Calculated properties

r2SCAN+rVV10 predicts that the reaction C5H9O2* + H* → tBuCOOH at a full inhibitor layer of pivalic acid (bound by tBuCOOH + OH* → C5H9O2* + H2O; 2.8 per nm²) on non-crystalline SiO₂ with 4.1 surface OH groups per square nanometer (1.45 nm² cell) (remark: this method missed its lab check on layers' densities and losses; one patch of a glass that a learned potential made; the slab has a lower form) has an E_rxn, adsorbed final state of 1.23 eV, a ΔE_rxn to the separated products of 2.06 eV and an energy cost of desorbing the volatile by-product of 0.83 eV.
HSE06 on r2SCAN geometries gives an O atom (bonded to 2 In, 1 Ga and 1 Zn; 3.65 Å from the defect) at an O vacancy holding two H (charge +2; as one H on metal and a hydroxyl; the missing O was bonded to 1 In, 1 Ga and 2 Zn; nearest metals Ga at 1.8 Å, In at 2.1 Å, Zn at 2.4 Å, Zn at 2.5 Å and In at 3.5 Å) in amorphous InGaZnO₄ quenched at 270 K/ps (remark: such values missed their lab check; a learned potential made the glass) a ¹⁷O QCC (C_Q) of 0.85 MHz.
PBEsol ΔSCF on r2SCAN+rVV10 geometries predicts that a Si atom (in C3H9Si; bonded to 3 C, and to O of the surface) of reacted SiMe3Cl (split into C3H9Si (on O) and Cl (on Hf)) on fluorinated monoclinic HfO₂(001) with 7.6 × 10¹⁴ bridging F atoms/cm² (coverage 0.95 per nm²) (remark: its lab check passed, but had no case like this; one of several forms of this termination; the surface is metastable, as it has a lower form; other products may be lower) has a Si 2p3/2 binding energy (referenced to the vacuum level of the adsorbate-free surface, calibrated to one measured line) of 106.33 eV.
transition-state theory on optB88-vdW//r2SCAN+rVV10 gives the reaction Hf(MeCp)2Me(OMe) → C14H19HfO* + H* (by C-H scission; Hf(MeCp)2Me(OMe) = methoxo(methyl)bis(methylcyclopentadienyl)hafnium) at a full inhibitor layer of butylphosphonic acid (bound by BuPO3H2 → PC4H10O3* + ½ H2; 5.7 per nm²), less one molecule per cell, on clean (0001) surface of ruthenium (1.57 nm² cell, gas at 10 Pa) (remark: not checked against measurements; a higher saddle may lie on the way; a product has no bond to the surface, and might desorb; an unconfirmed saddle; the reference layer relaxed to a lower form; with estimated vibrations) a common logarithm of the rate coefficient for the reverse process (per second) at 250 °C of -4.4.